Simulation summary

* clean Mo(110), triethylaluminium adsorbed, surface cell area 1.12 nm²: r2SCAN+rVV10 nearest-neighbour distance from the molecule's C to surface Mo 2.57 Å, largest C-H bond stretch on adsorption 4 %